{"compound": "AlN(0001) with 6.0 × 10¹⁴ HF/cm² adsorbed on an initial termination of 75% Al–OH and 25% Al–H₂O", "system": "1.00 nm² cell", "method": "r2SCAN+rVV10", "remark": "a rebuilt layer, which a real surface needn't reach; the polar slab has an unscreened field; the starting surface has a lower form", "vacuum level shift relative to the unmodified surface, referenced to the electrostatic potential deep in the slab [eV]": 1.28}